Computed values

ZrNbN2 in P-3m1 / optB86b-vdW (remark: doubtful: it includes the strain energy of another functional's geometry) / energy of formation -1.60 eV per atom
hcp rhenium / PBEsol (remark: doubtful) / mean Fermi velocity 5.143 10⁵ m/s